Calculated properties

## Bi2Se2S [R3m]
r2SCAN+rVV10 results
electric field gradient (EFG) Vzz at sulfur nuclei: -4.04 ×10²¹ V/m²
S-site field-gradient asymmetry parameter: 0.00
magnitude of the S quadrupole coupling constant: 6.79 MHz
position of the highest-frequency peak in the sulfur NQR spectrum: 3.39 MHz

## Cu6Au5Si [Immm]
DFT-r2SCAN results
electric field gradient (EFG) Vzz at silicon nuclei: -0.71 ×10²¹ V/m²
Si-site field-gradient asymmetry parameter: 0.46